Calculated properties

(111) facet of In2O3 in the bixbyite structure, hydroxylated to 3.4 bridging OH per nm², surface In atom (bonded to 5 O, and to O of the adsorbate; 1.2 Å below the adsorbate-free surface's top heavy atom; In-O 2.09 to 2.48 Å, In-adsorbate O 2.12 Å) beside intact adsorbed HCOOH, coverage 0.56 × 10¹⁴ cm⁻² / PBEsol ΔSCF on r2SCAN+rVV10 geometries (remark: its calibration, in a metal, may not carry over; at best metastable, as a reacted form is lower) / In 3d5/2 BE (vs. E_vac of the adsorbate-free surface, one-point calibration to experiment) 448.67 eV